Calculated properties

* intermetallic ZrTiZn (space group I4mm, No. 107), constrained to the ZrTiAg lattice: LDA electronic density of states near the Fermi level (within about 0.2 eV) 1.331 states/eV per atom, average Fermi velocity 2.351 10⁵ m/s
* Ga4NAs3 (space group Cm, No. 8): PET-OMAD-S (machine-learned potential) volume per atom 19.4 Å³/atom